First-principles data

NH3/W(110), clean surface, associative (non-dissociative) adsorption at 0.88 nm⁻²; vdW-DF2; shortest bond from adsorbate N to surface W 2.37 Å